Computed values

ωB97M-V//r²SCAN+rVV10 predicts that tetrakis(dimethylamido)hafnium adsorbed on a full inhibitor layer of dichlorodimethylsilane (bound by SiMe2Cl2 + H* → SiC2H6Cl* + HCl; 2.8 per nm²), less one molecule per cell, on a-SiO2 with a surface OH coverage of 4.1 per nm² (1.45 nm² of surface per supercell) (remark: not checked against measurements; one patch of a glass that a learned potential made; the slab has a lower form) has a molecular adsorption energy (negative if bound) of -0.91 eV.